Calculated properties

Ni3Pt4Sn (001) [I4/mmm, No. 139] by RPBE -> energy of hydrogen adsorption with the revised Perdew–Burke–Ernzerhof (RPBE) functional -0.11 eV, energy of sulfur adsorption with the revised Perdew–Burke–Ernzerhof (RPBE) functional -0.472 eV, difference in energy of adsorption (H minus S) at the GGA-RPBE level 0.36 eV
ZrGe (010) [Cmcm, No. 63] by RPBE -> energy of hydrogen adsorption with the revised Perdew–Burke–Ernzerhof (RPBE) functional 0.35 eV